Simulation summary

r2SCAN+rVV10 predicts that a film of tetragonal MoO2(100) on cubic LaPd3(100) has a work of separation per unit area of 1.59 J/m^2, a minimum atom–atom distance between film and substrate of 2.25 Å and a contact potential difference Φ(MoO2) − Φ(LaPd3) of 3.16 eV.

r2SCAN+rVV10 predicts that Fm-3m CaTe(100) on F-43m ZnTe(110) has a work of separation per unit area of 0.21 J/m^2, a minimum atom–atom distance between film and substrate of 2.80 Å and an interface dipole potential step ΔV of -0.74 eV.